Task: estimate the rev-vdW-DF2 result for ZrSe₂ under SnSSe (S-Sn-Se from the bottom), AbC CaB-stacked bilayer (sites labeled bottom to top, uppercase for anions and lowercase for cations, strained to the same lattice parameter) (remark: not checked against measurements; rough, as the gap is nearly or fully closed).
Answer: potential step ΔV (upper minus lower vacuum) 360.5 mV